First-principles data

formula; symmetry; method; density of states within about 0.4 eV of the Fermi energy [states/eV per atom]
AuC2Hf4Zn; P-6m2; GGA-PBEsol; 0.608